Computed values

* AuAsO3(100) surface [C2/m, no. 12], d_slab = 9.7 Å: DFT-r2SCAN conduction band minimum below the vacuum level 5.71 eV
* PtAuB2 [F222]: LAK reflectance (589 nm) 38.99 %, n(589 nm) 1.719, n(193 nm) 1.675, imaginary refractive index (193 nm) 1.797
* wurtzite cadmium monoxide: HSEsol calculated bandgap energy 0.98 eV [experiment: CdO (Fm-3m): optical gap 2.5 eV (direct)]
* Zr6N5O [C2/m, no. 12]: DFT-PBEsol ΔH_f -2.08 eV atom⁻¹
* Sn2BiSbSe5 [Cm, no. 8]: DFT-PBEsol average volume per atom 28.0 Å³ per atom
* SrCa2LaIr [P4/mmm]: PET-OMat-S (machine-learned potential) Hill shear modulus 18.69 GPa, Young's modulus E in the Hill approximation 47.28 GPa, elastic stiffness c11 57.41 GPa, elastic stiffness c12 17.21 GPa, elastic stiffness c13 17.42 GPa, elastic stiffness c33 87.28 GPa
* HfTi5C3 [C2/m, no. 12], Hf-site Sc, 1 in every 4 substituted: DFT-r2SCAN electronic density of states near the Fermi level (within about 0.4 eV) 0.626 states/eV per atom
* LiO2 (lithium superoxide) [P2_1/c, no. 14], O-site F (4-fold site), 1 in every 32 substituted: DD-RSH-CAM largest single-site spin moment (m_max) 0.461 μB